Simulation summary

crystal, symmetry, theory, remark, mixing energy relative to Ag2TlBiCl6 and Au2TlBiCl6 in the R3 structure [meV per atom]
AgAuTlBiCl6, R3, SG4, doubtful: it includes the strain energy of another functional's geometry, 6.777